Simulation summary

Calculations on ScLiCl<sub>4</sub> (space group No. 10) with r²SCAN+rVV10 yield an E<sub>form</sub> of -2.37 eV/atom.
With r2SCAN, we obtain for TaCuSr<sub>2</sub>O<sub>6</sub> (space group No. 12) an E<sub>form</sub> of -2.60 eV/atom.
Calculations on ordered K<sub>0.5</sub>Na<sub>0.5</sub>I (space group No. 166) with r²SCAN+rVV10 yield an E<sub>form</sub> of -1.57 eV/atom.
Calculations on KMnThS3 (space group Cmcm) with r²SCAN+rVV10 yield an E<sub>form</sub> of -1.68 eV/atom.
Calculations on Ga<sub>2</sub>Pt<sub>9</sub>Hf (space group No. 123) with r2SCAN yield an E<sub>form</sub> of -0.71 eV/atom.
With r²SCAN+rVV10, we obtain for C<sub>20</sub>H<sub>22</sub>Mo<sub>2</sub>N<sub>2</sub>O<sub>8</sub> (space group No. 2) an E<sub>form</sub> of -0.40 eV/atom.
Calculations on SrZnPF (space group P4/nmm) with r2SCAN yield an E<sub>form</sub> of -2.12 eV/atom.
With r²SCAN+rVV10, we obtain for K2TiAt6 (space group Fm-3m, no. 225) an E<sub>form</sub> of -0.96 eV/atom.